DFT results

1. ordered Si$_{0.0625}$Ge$_{0.9375}$ (P3m1, trigonal), biaxially strained by -1% in the (0001) plane: PBEsol strain normal to the (0001) plane 0.347 %
2. MoSSe (P6$_3$mc, hexagonal), biaxially strained by +2.4% in the (0001) plane: PBE+D3(BJ) strain normal to the (0001) plane -0.861 %
3. GaB$_4$N$_3$P$_2$ (R3m, rhombohedral), biaxially strained by +1% in the (0001) plane: PBEsol strain normal to the (0001) plane -0.263 %
4. Hf$_2$ZrNb$_2$N$_5$ (hafnium zirconium niobium nitride) (R$\bar{3}$m, rhombohedral), biaxially strained by -1% in the (0001) plane: PBE strain normal to the (0001) plane 0.906 %
5. Fe-Pt-Ni compound Fe$_3$PtNi$_3$ (R3m, rhombohedral), biaxially strained by -1.2% in the (0001) plane: PBE strain normal to the (0001) plane 0.858 %
6. Na6S5O (P31m), -0.5% biaxial strain in the (0001) plane: PBEsol strain normal to the (0001) plane 0.162 %
7. TaWMoN3 (R3), -1.5% biaxial strain in the (0001) plane: PBE strain normal to the (0001) plane 0.890 %
8. bismuth(III) telluride (R$\bar{3}$m, rhombohedral), biaxially strained by +1.5% in the (0001) plane: PBE+D3(BJ) strain normal to the (0001) plane -1.621 %
9. PbSiN$_2$ (P3m1, trigonal), biaxially strained by -1% in the (0001) plane: PBE+D3(BJ) strain normal to the (0001) plane 0.045 %
10. In$_3$ScO$_6$ (indium scandium oxide) (R3, rhombohedral), biaxially strained by -1.5% in the (0001) plane: PBEsol strain normal to the (0001) plane 1.636 %
11. BiRuO$_3$ (bismuth ruthenium oxide) (R3c, rhombohedral), biaxially strained by -3% in the (0001) plane: PBEsol strain normal to the (0001) plane 4.926 %
12. LuMnNi4In2 (R-3m), +0.8% biaxial strain in the (0001) plane: PBE strain normal to the (0001) plane -0.646 %
13. HfMoCN (P3m1, trigonal), biaxially strained by -1.2% in the (0001) plane: r2SCAN strain normal to the (0001) plane 0.877 %
14. WMoS2Te2 (P-6m2), +1.5% biaxial strain in the (0001) plane: PBE+D3(BJ) strain normal to the (0001) plane -0.625 %
15. β-Ge3N4 (P63/m), -4.5% biaxial strain in the (0001) plane: PBEsol strain normal to the (0001) plane 2.808 %
16. Zr$_2$W$_2$C$_3$ (zirconium tungsten carbide) (R3m, rhombohedral), biaxially strained by +1% in the (0001) plane: r2SCAN strain normal to the (0001) plane -0.776 %
17. ordered W$_{0.375}$Mo$_{0.625}$N (P$\bar{6}$m2, hexagonal), biaxially strained by -2.25% in the (0001) plane: r2SCAN strain normal to the (0001) plane 1.288 %
18. Ag$_2$LiCl$_2$Br (P3m1, trigonal), biaxially strained by -1.5% in the (0001) plane: PBEsol strain normal to the (0001) plane 1.981 %
19. In4Ga4SSe7 (P3m1), -0.75% biaxial strain in the (0001) plane: r2SCAN+D3(BJ) strain normal to the (0001) plane 0.469 %
20. W-Cu compound WCu (R$\bar{3}$m, rhombohedral), biaxially strained by -1.5% in the (0001) plane: PBEsol strain normal to the (0001) plane 0.785 %
21. Cu$_2$NiTi$_3$S$_8$ (copper nickel titanium sulfide) (R$\bar{3}$m, rhombohedral), biaxially strained by -0.8% in the (0001) plane: PBE strain normal to the (0001) plane 0.663 %
22. V$_3$Sb$_2$ (vanadium antimonide) (R$\bar{3}$m, rhombohedral), biaxially strained by +1% in the (0001) plane: r2SCAN strain normal to the (0001) plane -0.519 %
23. ScAl$_3$O$_6$ (scandium aluminum oxide) (R3, rhombohedral), biaxially strained by -1% in the (0001) plane: PBEsol strain normal to the (0001) plane 0.677 %
24. ordered Sc$_{0.5}$In$_{0.5}$N (R$\bar{3}$m, rhombohedral), biaxially strained by +1% in the (0001) plane: PBEsol strain normal to the (0001) plane -0.568 %